First-principles data

According to WC, L12 PdCu3 (Pm-3m) has an electronic DOS in a window of about ±0.2 eV centered on the Fermi energy of 0.381 states/eV per atom.
Measurements on unstrained Na (Im-3m) find a plasma energy of 5.91 eV (from optical plasma edge, core polarisation neglected). At the rVV10 level, Na (Im-3m) (+1% biaxial strain in the (110) plane, other dimensions held) shows an electronic DOS in a window of about ±0.2 eV centered on the Fermi energy of 0.447 states/eV per atom, an average vF of 10.87 10⁵ m/s, a Drude ħω_p (rms average over x, y and z) of 6.113 eV and a ⟨ρλ⟩ (orientational average) of 13.77 10⁻¹⁶ Ω m².
At the PBEsol level, 211 MAX phase Ti2AlC (at 5 GPa) shows an electronic DOS in a window of about ±0.2 eV centered on the Fermi energy of 0.335 states/eV per atom.
According to r²SCAN+D3(BJ), hexagonal close-packed Li has an electronic DOS in a window of about ±0.2 eV centered on the Fermi energy of 0.450 states/eV per atom and an average vF of 8.403 10⁵ m/s.
According to r²SCAN+D4, rhombohedral Ba2N (R-3m) (+2.4% (0001) biaxial strain) has an electronic DOS in a window of about ±0.2 eV centered on the Fermi energy of 0.468 states/eV per atom and an average vF of 3.435 10⁵ m/s.
According to vdW-DF-C09, hexagonal MoP has an electronic DOS in a window of about ±0.2 eV centered on the Fermi energy of 0.386 states/eV per atom and an average vF of 6.265 10⁵ m/s.
At the PBEsol level, tetragonal TiCuAl2 (P4/mmm) shows an electronic DOS in a window of about ±0.2 eV centered on the Fermi energy of 0.547 states/eV per atom, an average vF of 3.778 10⁵ m/s, a Voigt–Reuss–Hill shear modulus of 72.75 GPa, an isotropic Young's modulus in the Voigt–Reuss–Hill (VRH) scheme of 183.2 GPa, an elastic constant C11 of 204.0 GPa and an elastic constant C12 of 78.44 GPa.
According to PBE+D3(BJ), CaGe (Cmcm) has an electronic DOS in a window of about ±0.2 eV centered on the Fermi energy of 0.436 states/eV per atom and an average vF of 4.269 10⁵ m/s.